Calculated properties

When CaLaIr2Ga (Imm2) is calculated with r²SCAN, the mean Bader charge (Ca) is 1.36 e, the mean Bader charge (La) is 1.41 e, the mean Bader charge (Ir) is -1.46 e and the mean Bader charge (Ga) is 0.16 e.
When CsGdMnO₃ (Cmcm) is calculated with r²SCAN+U, the quadrupole coupling size (Gd) is 604 MHz, the highest NQR line (Gd) is 317 MHz, the field gradient Vzz (Mn) is -12.1 ×10²¹ V/m², the field gradient's asymmetry (Mn) is 0.45, the quadrupole coupling size (Mn) is 96.2 MHz and the highest NQR line (Mn) is 27.8 MHz.
We ran r²SCAN shifted to the HSE06 gap on BaSr₂OsO₆(O₂) (P2/m) and found that its refractive index at long wavelengths is 2.59, its electronic permittivity is 6.69, its refractive index at 589 nm is 2.63, its birefringence at long wavelengths is 0.109, its birefringence at 589 nm is 0.516 and its onset of direct absorption at 1 per μm is 1.24 eV.
When YNiSn₃ (I4mm) is calculated with r²SCAN, the interband ε2 (3 eV) is 16 and the interband ε2 (5 eV) is 7.7.
We ran r²SCAN on Nb₂CrMn₃ (R3̄m) and found that its formation energy is 0.01 eV per atom.
When C28H26Si2 (P-1) is calculated with r²SCAN+rVV10 shifted to the HSE06 gap, the computed onset above band gap is 0.07 eV, the onset of direct absorption at 10 per μm is 1.54 eV, the direct absorption at 589 nm is 0.00 per μm and the efficiency of an ideal solar cell 0.5 μm thick by direct absorption is 25.8 %.
When La2AuAl3 (Fmmm) is calculated with r²SCAN, the reflectance (450 nm) is 48 %, the reflectance (550 nm) is 50 %, the reflectance (633 nm) is 50 % and the reflectance (650 nm) is 50 %.
When KAg₂MoCl₈ (P1̄) is calculated with r²SCAN+U+rVV10, the site moments (Ag) is -0.18 μB and the site moments (Mo) is 1.43 μB.
We ran r²SCAN on TiRh₆Ir (Fm3̄m) and found that its permittivity at 633 nm (ε1) is -28 and its permittivity at 633 nm (ε2) is 36.
When TiPdAuGa (F-43m) is calculated with r²SCAN, the electrons per atom (filled shells, Ti 3d) is 2.8, the band centre from the Fermi level (filled shells, Ti 3d) is -2.23 eV, the electrons per atom (filled shells, Pd 4d) is 9.3, the band centre from the Fermi level (filled shells, Pd 4d) is -3.50 eV, the electrons per atom (filled shells, Au 5d) is 9.5 and the band centre from the Fermi level (filled shells, Au 5d) is -5.61 eV.
When Fr₂LiAlP₂ (Ibam) is calculated with r²SCAN+rVV10 shifted to the HSE06 gap, the refractive index at 589 nm (along a) is 3.03, the refractive index at 589 nm (along b) is 2.89 and the refractive index at 589 nm (along c) is 3.06.
We ran r²SCAN on Hf₂IrAl₃ (P6₃/mmc) and found that its interband ε2 (3 eV) is 14 and its interband ε2 (5 eV) is 7.9.